Simulation summary

DFT-r2SCAN run on monoclinic HfO2 [P21/c] (remark: doubtful: it includes the strain energy of another functional's geometry) finished: relative energy vs. the Pca21 polymorph = -20.63 meV per atom